Simulation summary

NaHS (sodium sulfhydrate) (No. 11) was studied in GGA-PBE, where its formation energy equals -0.7 eV per atom. Measurements on NaHS (R-3m) find a formation enthalpy of -56.5 kcal/mol (298 K).
SrZn₂SbAs (No. 156) was studied in r²SCAN, where its formation energy equals -0.7 eV per atom.
CoZrI5F (P1) was studied in r2SCAN+U, where its volume equals 38 Å³ per atom.
Ta₂MnFe₅B₂ (No. 127) was studied in GGA-PBE, where its volume equals 11 Å³ per atom.
Within GGA-PBE, BaFe2O4 (I422) is found to have a magnetic moment of 0.0 μB per atom.
Within GGA-PBE, NbBeB (No. 194) is found to have a magnetic moment of 0.0 μB per atom.
Within r2SCAN+rVV10, elpasolite Cs2NaLaCl6 (Fm-3m) is found to have a volume of 32 Å³ per atom.
MgMn₂MoO₆ (No. 146) was studied in r²SCAN, where its magnetic moment equals 0.0 μB per atom.
Within r2SCAN+U, FeCr2Cl6 (Pnnm) is found to have a volume of 23 Å³ per atom.
Within r²SCAN, CsOsO₃ (No. 194) is found to have a formation energy of -1.4 eV per atom.
Within r²SCAN, NiAs-type titanium(II) telluride (remark: the magnetic order is undecided) is found to have a magnetic moment of 0.1 μB per atom.
Within GGA-PBE, Mo₃Ni₆Cu (No. 47) is found to have a shear modulus of 88 GPa and a Young's modulus of 232 GPa.
Within r²SCAN, Na₂ZnF₄ (No. 227) is found to have a formation energy of -2.8 eV per atom.
NbRhGe (No. 62) was studied in r²SCAN, where its volume equals 15 Å³ per atom.
Within r2SCAN+U, LiMnWF₆ (No. 113) is found to have a formation energy of -2.8 eV per atom.
BaCu2Sn2 (C2/m) was studied in r²SCAN, where its volume equals 24 Å³ per atom.
TbPdCu₄ (No. 216) was studied in GGA-PBE, where its formation energy equals -0.4 eV per atom.
Within an independent-particle absorption spectrum (r2SCAN, shifted to HSE06's gap), GePO₂F₅ (No. 5) (gap: HSE06, wavelength: 589, thickness: 500) is found to have a Abbe number of 92.4.
Within GGA-PBE, TmAu₃ (No. 63) is found to have a bulk modulus of 110 GPa.
CsFe₂Ni₄Se₂ (No. 123) was studied in GGA-PBE, where its largest atomic moment equals 2.97 μB, its magnetisation equals 0.00 T, its size of the spin polarisation at Fermi level equals 0.0 % and its lead of parallel spins over the best other order equals 0.0 meV per magnetic atom.
NaCr₂O₃ (No. 164) was studied in r²SCAN, where its density equals 4.71 g/cm³, its energy above competing phases equals 171 meV/atom and its cohesive energy equals 4.79 eV/atom.
Within r²SCAN, tetragonal CaTiO3 (I4/mcm) is found to have a formation energy of -3.4 eV per atom. When CaTiO3 (perovskite, Pnma) is measured, the formation enthalpy is -397 kcal/mol (298 K).
Cs₃Zr₂Cl₉ (No. 167) (compare: mixture) was studied in LDA, where its volume in LDA equals 27.26 Å³ per atom and its formation energy in LDA equals -2.153 eV per atom.
Within r²SCAN, AlB₃O₆ (aluminium metaborate) (No. 5) is found to have a density of 2.43 g/cm³, an energy above competing phases of 59 meV/atom and a cohesive energy of 6.62 eV/atom.